{"compound": "amorphous Sb39Te61", "method": "r²SCAN+rVV10", "remark": "a learned potential made the glass", "harmonic heat capacity (500 K) [J/(g K)]": 0.197, "harmonic heat capacity (600 K) [J/(g K)]": 0.198}
{"compound": "amorphous Te0.51As0.49", "method": "r²SCAN+rVV10", "remark": "a learned potential made the glass", "harmonic heat capacity (500 K) [J/(g K)]": 0.242, "harmonic heat capacity (600 K) [J/(g K)]": 0.243}
{"compound": "amorphous BCH (atomic ratio B:C:H = 40:55:5, mass density 2.449 g cm⁻³)", "method": "r²SCAN+rVV10", "remark": "a learned potential made the glass", "harmonic heat capacity (500 K) [J/(g K)]": 1.49, "harmonic heat capacity (600 K) [J/(g K)]": 1.66}
{"compound": "amorphous Ta77Al23 oxide", "method": "r²SCAN+rVV10", "remark": "a learned potential made the glass", "harmonic heat capacity (500 K) [J/(g K)]": 0.390, "harmonic heat capacity (600 K) [J/(g K)]": 0.406}
{"compound": "amorphous Hf85Al15 oxynitride with 22% N", "method": "r²SCAN+rVV10", "remark": "a learned potential made the glass", "harmonic heat capacity (500 K) [J/(g K)]": 0.330, "harmonic heat capacity (600 K) [J/(g K)]": 0.342}
{"compound": "amorphous Si93Al7 oxynitride with 91% N", "method": "r²SCAN+rVV10", "remark": "a learned potential made the glass", "harmonic heat capacity (500 K) [J/(g K)]": 0.957, "harmonic heat capacity (600 K) [J/(g K)]": 1.03}
{"compound": "amorphous Hf56Zr39Ti5 oxide", "method": "r²SCAN+rVV10", "remark": "a learned potential made the glass", "harmonic heat capacity (500 K) [J/(g K)]": 0.393, "harmonic heat capacity (600 K) [J/(g K)]": 0.406}
{"compound": "amorphous silicon yttrium oxynitride (Si0.82Y0.18O0.975N0.623)", "method": "r²SCAN+rVV10", "remark": "a learned potential made the glass", "harmonic heat capacity (500 K) [J/(g K)]": 0.815, "harmonic heat capacity (600 K) [J/(g K)]": 0.867}
{"compound": "amorphous silicon boron oxynitride (Si0.76B0.24O1.144N0.49)", "method": "r²SCAN+rVV10", "remark": "a learned potential made the glass", "harmonic heat capacity (500 K) [J/(g K)]": 1.01, "harmonic heat capacity (600 K) [J/(g K)]": 1.09}
{"compound": "amorphous Fe0.52P0.22Co0.18B0.08", "method": "DFT (r2SCAN)", "remark": "a learned potential made the glass", "harmonic heat capacity (500 K) [J/(g K)]": 0.501, "harmonic heat capacity (600 K) [J/(g K)]": 0.509}
{"compound": "amorphous Se0.68Ge0.16Sb0.16", "method": "r²SCAN+rVV10", "remark": "a learned potential made the glass", "harmonic heat capacity (500 K) [J/(g K)]": 0.289, "harmonic heat capacity (600 K) [J/(g K)]": 0.290}
{"compound": "amorphous silicon-carbon-nitrogen (45 at.% Si, 16 at.% C and 39 at.% N, mass density 2.666 g cm⁻³)", "method": "r²SCAN+rVV10", "remark": "a learned potential made the glass", "harmonic heat capacity (500 K) [J/(g K)]": 0.990, "harmonic heat capacity (600 K) [J/(g K)]": 1.06}
{"compound": "amorphous Si77B23 oxynitride with 23% N", "method": "r²SCAN+rVV10", "remark": "a learned potential made the glass", "harmonic heat capacity (100 K) [J/(g K)]": 0.243, "harmonic heat capacity (150 K) [J/(g K)]": 0.396, "harmonic heat capacity (200 K) [J/(g K)]": 0.531, "harmonic heat capacity (250 K) [J/(g K)]": 0.648, "harmonic heat capacity (300 K) [J/(g K)]": 0.748, "harmonic heat capacity (400 K) [J/(g K)]": 0.903}
{"compound": "amorphous Ta0.68B0.32", "method": "DFT (r2SCAN)", "remark": "a learned potential made the glass", "harmonic heat capacity (100 K) [J/(g K)]": 0.103, "harmonic heat capacity (150 K) [J/(g K)]": 0.128, "harmonic heat capacity (200 K) [J/(g K)]": 0.145, "harmonic heat capacity (250 K) [J/(g K)]": 0.158, "harmonic heat capacity (300 K) [J/(g K)]": 0.166, "harmonic heat capacity (400 K) [J/(g K)]": 0.178}
{"compound": "amorphous Si0.72Li0.28O1.58", "method": "r²SCAN+rVV10", "remark": "a learned potential made the glass", "harmonic heat capacity (100 K) [J/(g K)]": 0.295, "harmonic heat capacity (150 K) [J/(g K)]": 0.469, "harmonic heat capacity (200 K) [J/(g K)]": 0.615, "harmonic heat capacity (250 K) [J/(g K)]": 0.735, "harmonic heat capacity (300 K) [J/(g K)]": 0.834, "harmonic heat capacity (400 K) [J/(g K)]": 0.982}
{"compound": "amorphous SiH (atomic ratio Si:H = 51:49, mass density 1.760 g cm⁻³)", "method": "r²SCAN+rVV10", "remark": "a learned potential made the glass", "harmonic heat capacity (500 K) [J/(g K)]": 1.23, "harmonic heat capacity (600 K) [J/(g K)]": 1.30}